[r²SCAN+rVV10] restructured bare (001) surface of monoclinic HfO₂ following uptake of 2.8 HCl per nm², simulation cell with a 1.05 nm² cross-section parallel to the surface (remark: from a provisional projection): average ICOHP of the H-O bonds for added H coordinated to 1 O = -9.13 eV, ⟨ICOBI⟩(H–O), added H, CN_O = 1 = 0.73
[r²SCAN+rVV10] a rearranged form of bare β-Ga2O3(010), after adsorbing 15.3 HF per nm², 1.37 nm² cell (remark: a rebuilt layer, which a real surface needn't reach; from a provisional projection): average ICOHP of the H-O bonds for added H coordinated to 1 O = -9.00 eV, ⟨ICOBI⟩(H–O), added H, CN_O = 1 = 0.72
[r²SCAN+rVV10] 4.5 HCl/nm² adsorbed on hydroxylated monoclinic ZrO₂(1̄11) with an initial bridging-OH coverage of 4.5 nm⁻², simulation cell with a 1.33 nm² cross-section parallel to the surface (remark: a rebuilt layer, which a real surface needn't reach; from a provisional projection): average ICOHP of the H-O bonds for added H coordinated to 1 O = -8.97 eV, ⟨ICOBI⟩(H–O), added H, CN_O = 1 = 0.73
[r²SCAN+rVV10] initially bare α-Al₂O₃(0001) slab carrying 10.2 adsorbed HF per nm², simulation cell with a 1.37 nm² cross-section parallel to the surface (remark: a rebuilt layer, which a real surface needn't reach; from a provisional projection): average ICOHP of the H-O bonds for added H coordinated to 1 O = -9.19 eV, ⟨ICOBI⟩(H–O), added H, CN_O = 1 = 0.75